Simulation summary

Formula & Symmetry & Method & Remark & Enthalpy of formation [eV/atom] \\
\hline
C$_{4}$In$_{4}$Th & I4/m & r²SCAN+SOC & doubtful: it includes the strain energy of another functional's geometry & 0.59 \\